First-principles data

Formula & Space group & System & Theory & Cell volume per atom [Å3/atom] \\
\hline
Y-Zn-In compound YZnIn & P6₃/mmc & - & DFT-r2SCAN & 22.6 \\
Sr-Au-Sn-Pb compound Sr₃Au₂Sn₃Pb & P1 & Cm configuration, 67% heteroatomic pairs & DFT-PBEsol & 28.3 \\
C2H12Ga2N2 & P21/c & at 4 GPa & r²SCAN+rVV10 & 7.7 \\
PbZn2SeTe2 & P3m1 & at 2 GPa & DFT-PBEsol & 29.2 \\